Simulation summary

bilayer of MoSiGeN4 (N-Ge-N-Mo-N-Si-N from the bottom) on MoSi2N4 in AbBcBbA CbBaBbC stacking, sites lettered from the bottom, anions in capitals, strained to a common lattice | r2SCAN+rVV10 (remark: not checked against measurements) | energy relative to AbBcBbA BaAcAaB stacking: 38.65 meV per unit cell | van der Waals gap (distance between facing atomic planes): 3.033 angstrom | electrostatic potential jump from the vacuum below to the vacuum above: 559.4 mV | interlayer shear mode of rigid layers: 10.8 cm^-1 | out-of-plane rigid-layer mode frequency: 30.5 cm^-1 | electron transfer from the bottom layer to the top layer: 0.60 ×10¹² cm⁻²